crystal; system; method; remark; result
WCl5 adsorbed on amorphous Al2O3 with 7.2 OH per nm²; coverage 0.90 per nm², intact; r²SCAN+rVV10; "one small patch, and a learned potential made the glass; the surface is metastable, as it has a lower form"; "shortest W(adsorbate)-O(surface) bond length 2.06 Å; shortest H···Cl hydrogen-bond distance (surface O-H donor) 2.26 Å; largest adsorption-induced change in W-Cl bond length 0.147 Å"
WOCl4 adsorbed on Ru(0001), with a quarter layer of O in hcp hollows (2×2); coverage 0.99 per nm², intact; vdW-DF2; at best metastable, as a reacted form is lower in r2SCAN+rVV10; shortest W(adsorbate)-O(surface) bond length 2.08 Å